amorphous InGaZnO4 (cooled at 270 K/ps), O atom (bonded to 2 In and 1 Ga at 1.87 to 2.24 Å), defect-free, quenched sample 2 | HSE06 on r2SCAN geometries (remark: such values missed their lab check; a learned potential made the glass) | nuclear quadrupole coupling constant C_Q of ¹⁷O 4.46 MHz